Computed values

polar orthorhombic (Pca21) ZrO2 ((101) layer biaxially strained by -3%) was studied in r2SCAN+rVV10, where its average Born effective charge of Zr equals 5.37 e and its average Born effective charge of O equals -2.69 e.